Crystal & Symmetry & Case & Theory & Remark & Result \\
\hline
MoSi$_{2}$ & I4/mmm & unsupported nanowire of diameter 1.02 nm with its axis along [001], made, 48 atoms per unit cell, composition Mo$_{16}$Si$_{32}$, T = 300 K, transport along the wire axis & PBEsol + non-self-consistent spin-orbit coupling on rescaled r²SCAN geometries & not checked against measurements; the k-mesh may miscount a channel & ballistic conductance G$_{b}$ 5.05 G₀; specific ballistic conductance G$_{b}$/A 0.479 ×10¹⁵ S/m²; ratio of ballistic conductance per cross-sectional area to that of the bulk 3.42; σ/σ$_{bulk}$ in the constant relaxation time approximation with τ = τ$_{bulk}$ 2.10 \\
alpha-Si$_{3}$N$_{4}$ & - & B$_\text{N}$ center, lattice site of multiplicity 2 and Wyckoff letter a, bonded to 3 Si, bond lengths averaging 1.73 Å & DD-RSH-CAM & - & (+1/0) thermodynamic transition level above the valence band edge 1.16 eV; (+1/0) thermodynamic transition level below the conduction band edge 6.09 eV; (0/-1) thermodynamic transition level above the valence band edge 4.67 eV; (0/-1) thermodynamic transition level below the conduction band edge 2.58 eV; (-1/-2) thermodynamic transition level above the valence band edge 5.60 eV; (-1/-2) thermodynamic transition level below the conduction band edge 1.65 eV \\
a free-standing (001) film of 6 cation layers cut from polar orthorhombic (Pca21) ZrO2 & - & polar axis c, 1×2 cell, with 2 × (OH⁻ added on the positive face and H⁺ added on the negative face), doped with 2 N for O and 1 O vacancy per 53 Å² cell, dopants in the outermost cation layer at the polarization's positive face & r²SCAN+rVV10 & this method missed its lab check; includes a lasting rearrangement of the host; the doped film is only metastable with the dopants in the middle & E$_{seg}$ relative to the film center (negative favors segregation) -1.019 eV per N \\
(2×1)-reconstructed Si$_{0.5}$Ge$_{0.5}$(100) with each dimer atom capped by one Cl & - & Si2H6 adsorbed, in-plane cell area 1.22 nm², pressure of the gas 10 Pa & transition-state theory on HSE06-D3(BJ)//r²SCAN+rVV10 & not checked against measurements; a lower, reacted state exists; one random arrangement of the alloy & log10 θ$_{eq}$ of the intact molecule at 250 °C, neglecting reactions -8.4 \\
Si-Cl bond cleavage in SiH(SiH$_{3}$)$_{2}$-Cl (cluster model of halogen-etched Si) by aqueous OH⁻ & - & with 3 extra water molecules treated explicitly, 1 mol L⁻¹ etchant, direct pathway involving no adduct & ωB97M-V/SMD//B3LYP-D4 & this method missed its lab check & reactant complex (RC) electronic energy relative to infinitely separated reactants -26.1 kJ/mol; ΔE$_{el}$(separated reactants → product complex) -150.7 kJ/mol \\
(001) silicon with a SiO$_{2}$ overlayer & - & Si dangling bond (backed by three Si, a model of the Pb1 centre) with added O near the interface, 0.7 Å from interface 2 on the Si side & HSE06 & one site in one model; the site was built around H, so may be tight; a lower structure may be missing; not checked against measurements & binding energy of O relative to a free O atom (positive if bound), charge state -1 before and after binding 5.34 eV \\
the asymmetric 52.2° grain boundary (3 -4 0)/(2 -11 10) (Σ75) in CsCl-type RuAl & - & - & r2SCAN & - & radius of the largest sphere containing no nuclei 2.21 angstrom \\
amorphous HfO2 with 6.7 OH per nm² & - & reaction O-H* + HfCp(NMe2)3 → O-Hf(C5H5)(NMe2)2* + HNMe2 (HfCp(NMe2)3 = (cyclopentadienyl)tris(dimethylamido)hafnium) at a full inhibitor layer of 3-hexyne (bound by hexyne + H* → C6H11*; 2.5 per nm²), less one molecule per cell,, 1.19 nm² cell & rev-vdW-DF2//r²SCAN+rVV10 & not checked against measurements; a spectator ligand has slipped on or left its metal; one patch of a glass that a learned potential made & reaction energy with the products still adsorbed, referenced to the separated reactants -0.68 eV \\
SiCl$_{2}$N(C(CH$_{3}$)(NCH(CH$_{3}$)$_{2}$))(CH(CH$_{3}$)$_{2}$)* → iPr-amd* + SiCl$_{2}$* on the Co/Si-terminated CoSi(100) surface & - & iPr-amd: N,N'-diisopropylacetamidinate & optB88-vdW//rev-vdW-DF2 & not checked against measurements & reaction energy with each species adsorbed separately -0.03 eV \\
amorphous InGaZnO4 & - & In atom (neighbours O at 2.05, 2.09, 2.13, 2.13 and 2.22 Å; nearest metal Zn at 2.95 Å; 2.86 Å from the defect) at interstitial H (charge 0; as H on metal; nearest metals Zn at 1.7 Å, In at 1.9 Å, Ga at 2.8 Å, Zn at 2.8 Å and In at 2.9 Å) & HSE06 on r²SCAN geometries & a learned potential made the glass; the structure isn't a minimum in HSE06; this form is never the stable one in HSE06 & s-channel spin population in the atom's projector augmented-wave sphere -0.001 electrons; atomic p spin population (PAW sphere) -0.002 electrons; d-orbital spin population in the atom's PAW sphere -0.001 electrons \\
amorphous In-Ga-Zn oxide (In:Ga:Zn = 5:1:3) & - & O atom (bonded to 2 In and 1 Zn; to 2 In and 2 Zn without the defect; 3.53 Å from the defect) at an O vacancy (charge +2; the missing O was bonded to 1 Ga and 2 Zn; nearest metals Zn at 2.4 Å, Zn at 2.5 Å, Ga at 2.7 Å, In at 2.9 Å and Ga at 3.4 Å) & LAK on r²SCAN geometries & such values missed their lab check; a learned potential made the glass & ¹⁷O QCC (C_Q) 3.64 MHz \\
Mo((CH3)3CN)2(N(CH3)2)2 adsorbed on Mo(321) precovered with 5.4 Al per nm² & - & 1.67 nm² surface supercell & optB88-vdW//rev-vdW-DF2 & the same calculation in rev-vdW-DF2 missed its lab check on clean surfaces & adsorption energy E$_{ads}$ (negative = bound) -3.03 eV \\
a single Ru adatom on one layer of pseudomorphic Ru on Ta(110) & - & - & RPBE & not checked against measurements; the adatom is partly embedded, or the surface buckles under it; the clean slab's structure differs between functionals; the added element's arrangement is assumed & lowest hopping diffusion barrier 0.443 eV \\
Mo$_{5}$Si$_{3}$ & I4/mcm & nitrogen displaced off-center from the molybdenum lattice site, Wyckoff position 4b (Mo) & r2SCAN & not checked against measurements & relative formation energy of N (most stable site = 0) under extreme Mo-rich conditions, at which a native defect forms at no energy cost 1.16 eV; relative formation energy of N (most stable site = 0) under extreme Si-rich conditions, at which a native defect forms at no energy cost 0.00 eV; ΔE$_{f}$ relative to the most stable N site (midpoint chemical potentials) 0.32 eV \\
MgO & - & Li$_\text{i}$ center, net charge +1 per defect, number density 1 x 10^20/cm^3, scattering by free charge carriers excluded & HSE06 (partly with r²SCAN force constants) + T-matrix and Boltzmann transport & the same calculation in r2SCAN missed its lab check on dopants that give free carriers; the defect's scattering is probably a little low & lattice thermal conductivity at room temperature with defect scattering from force-constant changes only (defect mass neglected) 43.3 W/m-K \\
CCHC(O)CHCCHC adsorbed on Ru(0001) & - & - & rev-vdW-DF2 & - & Bader charge on the adsorbate (net) -1.71 e; adsorbate-induced work function change, one adsorbate per 1.02 nm² -0.33 eV; highest harmonic wavenumber of the adsorbate 3053 1/cm \\
gaseous Rh(dmae)2 & - & name: bis(2-dimethylaminoethoxo)rhodium & PBE0-D3(BJ)//ωB97X-D3(BJ) & not checked against measurements & vertical ionization potential 6.39 eV; AIE 6.30 eV; adiabatic EA 0.26 eV; anion VDE 0.53 eV \\
hafnon (HfSiO$_{4}$) & - & Vac$_\text{O}$–Vac$_\text{O}$ pair, charge +1, spin 1/2, about C2v symmetry, nucleus: O with 1 Si at 1.63 Å and 2 Hf at 2.03 to 2.28 Å, 5.48 Å from the atom with the most spin, mean of 2 alike & HSE06 & - & isotropic part of the ¹⁷O hyperfine tensor -6.33 MHz; oxygen-17 anisotropic hyperfine constant b, defined by A∥ = a + 2b -0.49 MHz; ¹⁷O NQCC -3.11 MHz; asymmetry of the EFG tensor 0.74; site spin magnetisation (Voronoi-cell integration) 0.003 electrons; net s-electron spin within the atom's projector augmented-wave sphere 0.001 electrons \\
alpha-quartz SiO2 & P3221 & Zr on Si's site next to a vacancy of O, charge -1, spin 1/2, about C1 symmetry, nucleus: O with 2 Si at 1.60 to 1.62 Å, 3.63 Å from the atom with the most spin & r²SCAN on HSE06 geometries & - & ¹⁷O NQCC -5.14 MHz; site spin magnetisation (Voronoi-cell integration) 0.024 electrons \\
free-standing (001) slab of monoclinic (P21/c) Hf$_{0.5}$Zr$_{0.5}$O$_{2}$ with 6 cation layers & - & Hf/Zr alternating plane by plane, ε$_{xx}$ = ε$_{yy}$ = +1.5%, unpassivated & r²SCAN+rVV10 & not checked against measurements & avg. O bond length (O CN = 2, lower-E$_{vac}$ side) 2.05 angstrom; average QTAIM atomic charge of O coordinated to 2 cations at the surface with the lower vacuum level -1.28 e; avg. O bond length (O CN = 3, lower-E$_{vac}$ side) 2.06 angstrom; average QTAIM atomic charge of O coordinated to 3 cations at the surface with the lower vacuum level -1.28 e; avg. O bond length (O CN = 4, lower-E$_{vac}$ side) 2.26 angstrom; average QTAIM atomic charge of O coordinated to 4 cations at the surface with the lower vacuum level -1.37 e \\
PF$_{3}$* on Co/Si-terminated CoSi$_{2}$(110) & - & 1.21 nm² surface supercell & optB88-vdW//rev-vdW-DF2 & not checked against measurements & coverage-averaged adsorption energy at 5.8/nm², per adsorbate, negative when stable -1.05 eV \\
[Ag(H$_{2}$O)$_{5}$]⁺(aq) + C$_{2}$H$_{7}$NO(aq) ⇌ [Ag(C$_{2}$H$_{7}$NO)(H$_{2}$O)]⁺(aq) + 4 H$_{2}$O & - & ligand, in any protonation state: ethanolamine & DLPNO-CCSD(T)/CBS//B3LYP-D4 plus ωB97M-V/SMD solvation with no outer waters & the same calculation in ωB97M-V/SMD missed its lab check; the method's mean absolute error on like measurements is 9.5 log units; a structure keeps a stray imaginary mode & binding constant expressed as log10 K at 25 °C 10.3 \\
a-In-Zn-O (In:Zn = 5:1) containing an H_i defect & - & structure 3, 174 atoms per cell & r2SCAN & a learned potential made the glass; not checked against measurements & average energy across every O site relative to the most stable form found, +1 charge state 0.85 eV; standard deviation of the energy over all O sites, charge +1 0.40 eV \\
gas-phase ion-pair formation e⁻ + Mo(NtBu)2H → Mo(NtBu)H⁻ + NtBu⁺ (rearranged) + e⁻ & - & - & B2GP-PLYP-D3(BJ)//ωB97X-D3(BJ) & not checked against measurements; a ground state's spin is unsure; spin-contaminated & thermodynamic threshold energy at 0 K 10.59 eV \\
deprotonation of [HfCl(OH)$_{3}$(H$_{2}$O)$_{2}$] to [HfCl(OH)$_{4}$(H$_{2}$O)]⁻ and H⁺ in aqueous solution & - & - & PBE0-D3(BJ)/SMD//B3LYP-D4 with no outer waters and a literature proton hydration energy & the same calculation in ωB97M-V/SMD missed its lab check; the method's mean absolute error on like measurements is 4.1 log units & acid ionization constant (pK_a) at 25 °C 8.3 \\
initially clean α-MoO$_{3}$(010) surface after adsorption of 0.8 HF molecules per nm² & - & surface unit cell of 1.29 nm² & r²SCAN+rVV10 & the slab may be too thin & Q$_{Bader}$ (mean) of added H bound to 1 F 0.73 e; mean H-F bond length for added H bonded to 1 F 0.932 angstrom \\
Cl$_{2}$/NiAl(110), clean surface & - & coverage 1.08 per nm², reacted: split into 2 × Cl (on Al and Ni), 1 Cl-Cl bond opened & r²SCAN+rVV10 & - & Bader net charge of the original adsorbate -1.56 e; adsorbate-induced work-function shift, Δφ -0.03 eV \\
the gas-phase dissociative ionization e⁻ + Mo(MeCp)(CO)2 → Mo(CO)2⁺ + MeCp + 2 e⁻ & - & - & ωB97M-V//ωB97X-D3(BJ) & not checked against measurements & thermodynamic threshold energy at 0 K 11.07 eV \\
bare copper(111) & - & tetrakis(ethylmethylamido)hafnium adsorbed on a full inhibitor layer of acetic acid (bound by AcOH → C2H3O2* + ½ H2; 6.7 per nm²), less one molecule per cell,, in-plane cell area 1.48 nm², pressure of the gas 10 Pa & transition-state theory on rev-vdW-DF2//r²SCAN+rVV10 & not checked against measurements; with estimated vibrations & log10 θ$_{eq}$ of the intact molecule at 250 °C, neglecting reactions -11.5 \\
amorphous mixed oxide of indium, gallium and zinc in the atomic proportions 4:2:3 & - & O atom (bonded to 2 In and 1 Zn; to 1 In, 1 Ga and 1 Zn without the defect; 2.52 Å from the defect) at an O vacancy holding one H (charge -1; as H on metal; the missing O was bonded to 1 In, 1 Ga and 1 Zn; nearest metals Zn at 1.8 Å, In at 1.8 Å, In at 2.8 Å, In at 2.9 Å and Ga at 3.1 Å) & LAK on r²SCAN geometries & such values missed their lab check; a learned potential made the glass; metals trap two of the electrons, and in HSE06 such forms are almost never as stable as charge +1 & ¹⁷O QCC (C_Q) 1.74 MHz \\
an O vacancy near the interface of Al2O3 on Al0.25Ga0.75N(0001) & - & 3.6 Å into the amorphous Al2O3 from interface 1, the Ga face, (0001), of Al0.25Ga0.75N against Al2O3, at a site bonded to 3 Al & TASK & one site in one model; includes a wider rearrangement of the stack; not converged with the cell's size; a lower structure may be missing; the same calculation in HSE06 missed its lab check & U_eff (q = +1) -0.08 eV \\
clean AlN(10-10) slab & - & C atom (in C5H7O2; bonded to 2 C and O) of reacted acetylacetone (enol) (split into C5H7O2 (on Al and N) and H (on N)), adsorbed at an areal density of 1.08/nm² & PBEsol ΔSCF on r²SCAN+rVV10 geometries & its lab check passed, but had no case like this; other products may be lower & C 1s core ionization energy (relative to the vacuum level of the surface with no adsorbate, calibrated using one experimental peak) 290.38 eV \\